La6Co2Pd, (11-20) film, about 14 Å thick ({10-10} on the underlying hexagonal axes), with Y for the outermost La; HSE06; average DOS within approximately ±0.2 eV of the Fermi level: 0.851 states/eV per atom
rhodium cobalt phosphide RhCoP [P4/nmm, tetragonal], (100) surface plane, 19.2 Å slab; PBEsol; average DOS within approximately ±0.2 eV of the Fermi level: 0.869 states/eV per atom